Computed values

* BaZn2P2O8 in P2_1/c, Al-on-Zn substitution, 4e position (0.09, 0.68, 0.06), grown under conditions most conducive to this defect: r²SCAN with HSE06 band edges defect formation energy with EF halfway between the VBM and CBM -0.46 eV
* SnHfO4 in Cmmm, native Hf interstitial, in the growth limit that most favours this defect: r²SCAN with HSE06 band edges (remark: further charges may be stable) defect formation energy with EF halfway between the VBM and CBM 2.13 eV